compound; space group; theory; remark; result
tetragonal Mg12In3Bi; P4/mmm, #123; vdW-DF3-opt2; doubtful; DOS near E_F (about ±0.4 eV) 0.387 states/eV per atom
hexagonal NbW4CrN6; P-6m2, #187; OFR2; not the ground state; "DOS near E_F (about ±0.4 eV) 0.517 states/eV per atom; DOS spin polarization near E_F 27.74 %; largest on-site spin moment 2.246 μ_B"